Computed values

[PBEsol] Cl at the Σ9 (221)[1-10] symmetric tilt grain boundary in fcc Cu, one solute atom per 0.77 nm² (remark: only its sign in r2SCAN was checked against measurements): effect of solute on work of separation, per solute atom, Rice-Wang (positive = cohesion-enhancing, negative = embrittling), without solute rearrangement to other surface sites = -2.69 eV